First-principles data

Formula & Case & Functional & Remark & Result \\
\hline
bilayer MoSe$_{2}$ (bottom)/WSSe (top, S-W-Se going up) with stacking sequence AbA BaB & stacking written from the bottom layer up, anion sites capitalized, lattice mismatch fully accommodated by strain & optB86b-vdW & not checked against measurements; sensitive to the choice of valence shells & interlayer separation measured between the facing planes of atoms 3.124 Å \\
antiparallel bilayer of H-MoTe2 in AbA BaB stacking & stacking notation starts at the bottom, capitals mark anions & LDA & not checked against measurements & interlayer separation measured between the facing planes of atoms 3.280 Å; interlayer C-mode frequency (rigid-layer approximation) 20.7 1/cm; rigid-layer LBM frequency 28.4 1/cm \\
bilayer α-In$_{2}$Se$_{3}$ with AcBbA BcCaB stacking (tetrahedral sides facing each other) & biaxially strained by +2%, stacking written from the bottom layer up, anion sites capitalized & optB86b-vdW & not checked against measurements; a layer's own planes slip at some shifts, so it may keep its form only by symmetry; sensitive to the choice of valence shells & interlayer separation measured between the facing planes of atoms 2.995 Å \\
an antiparallel bilayer of ZrSe2 in AbC AcB stacking & under a vertical pressure of 1 GPa, sites lettered from the bottom, anions in capitals & rev-vdW-DF2 & not checked against measurements; sensitive to the choice of valence shells & interlayer separation measured between the facing planes of atoms 2.938 Å \\
SWSe/SeWS bilayer of Janus WSSe in the AbA BcB configuration & stacking notation starts at the bottom, capitals mark anions & r2SCAN+rVV10 & not checked against measurements & interlayer separation measured between the facing planes of atoms 3.334 Å; electrostatic potential step Δφ across the slab (vacuum above minus below) -35.5 mV; interlayer C-mode frequency (rigid-layer approximation) 14.1 1/cm; rigid-layer LBM frequency 25.8 1/cm; valence band splitting at the K point (top two bands) 44 meV; ΔV (electrostatic potential averaged over atomic sites, top layer − bottom layer) -34.0 mV \\
MoSe$_{2}$ (bottom)/H-WSTe (top) bilayer with AbA BaB stacking and S-W-Te planes in ascending order & stacking written from the bottom layer up, anion sites capitalized, lattice mismatch fully accommodated by strain & LDA & not checked against measurements & interlayer separation measured between the facing planes of atoms 2.987 Å; electrostatic potential step Δφ across the slab (vacuum above minus below) 1352.6 mV; interlayer C-mode frequency (rigid-layer approximation) 17.1 1/cm; rigid-layer LBM frequency 30.5 1/cm \\